EuCuCl4 (Fddd) was studied in LDA, where its inverse absorption coefficient α⁻¹ at 30.4 nm from time-dependent density functional theory equals 42.2 nm, its inverse absorption coefficient α⁻¹ at 58.4 nm from time-dependent density functional theory equals 13.5 nm, its TD-DFT reflectivity R at λ = 30.4 nm equals 0.49 %, its TD-DFT reflectivity R at λ = 58.4 nm equals 5.4 % and its α⁻¹(30.4 nm)/α⁻¹(58.4 nm) equals 3.1.

Within r2SCAN+rVV10, LiGeBS₄ (I4̄, No. 82) is found to have a calculated band gap of 2.79 eV.